Computed values

hexagonal gallium nitride, defect pair of an O dopant on a N site and a vacant Ga site, charge 0, spin 1, about Cs symmetry, nucleus: Ga with 4 N at 1.92 to 1.95 Å, 1.92 Å from the atom with the most spin, mean of 2 alike, the lower in isotropic coupling's size of 2 such / r2SCAN on HSE06 geometries (remark: the ground state is unsure) / ⁶⁹Ga quadrupole coupling constant: 10.3 MHz / Voronoi spin population of the atom: -0.006 electrons